## K3H2Cl (P-3m1)
HSE06 hybrid DFT results
mean atomic volume: 26.1 Å3/atom

## V6CrRu5 (Immm)
PET-OMat-S (machine-learned potential) results
mean atomic volume: 13.3 Å3/atom

## Y6BS5 (C2/m)
SevenNet-l3i5 (machine-learned potential) results
mean atomic volume: 20.8 Å3/atom

## FeOs3In12 intermetallic (Amm2)
r2SCAN meta-GGA results
mean atomic volume: 22.3 Å3/atom

## Ga4In2P3As3 (P1)
r2SCAN meta-GGA results
mean atomic volume: 23.2 Å3/atom

## MgHgZn6S4Se4 (Fmm2)
r2SCAN meta-GGA results
mean atomic volume: 22.2 Å3/atom

## Y4AsTe3 (I4/mmm)
DFT (PBEsol) results
mean atomic volume: 27.1 Å3/atom

## BaCa2O3 (barium calcium oxide) (P-3m1)
rigid-ion Morse (force field) results
mean atomic volume: 15.6 Å3/atom

## Ti2WCr3 (P4/mmm)
MACE-MPA-0 (machine-learned potential) results
mean atomic volume: 14.1 Å3/atom

## IrAl2 intermetallic (P-62m)
r2SCAN meta-GGA results
mean atomic volume: 14.4 Å3/atom

## W3Ir (Pm-3n)
PET-OMat-S (machine-learned potential) results
mean atomic volume: 15.8 Å3/atom

## Zn2ZrSn3O10 (Cm)
HSE06 hybrid DFT results
mean atomic volume: 13.2 Å3/atom

## W2Co3Cu3 (R32)
EAM (force field) results
mean atomic volume: 13.0 Å3/atom

## Zr2VMo2Ir intermetallic (Cmcm)
PET-OMAD-S (machine-learned potential) results
mean atomic volume: 16.8 Å3/atom

## ordered Mg0.25Cd0.5Zn0.25Te (Cm)
DFT-LDA results
mean atomic volume: 31.8 Å3/atom

## BaSn2O3 (barium tin oxide) (C2/c)
MACE-MPA-0 (machine-learned potential) results
mean atomic volume: 22.1 Å3/atom